Computed values

crystal; functional; r_min(As–Cl), centre to ligand [Å]; longest arsenic-chlorine distance from centre to ligand [Å]; As-N bond length (central atom to ligand) [Å]; partial charge on the central As from IAO population analysis [e]; net atomic charge of the central arsenic atom by Bader partitioning [e]
gaseous AsCl2(NHtBu); PBE0-D3(BJ); 2.181; 2.238; 1.800; 0.87; 1.44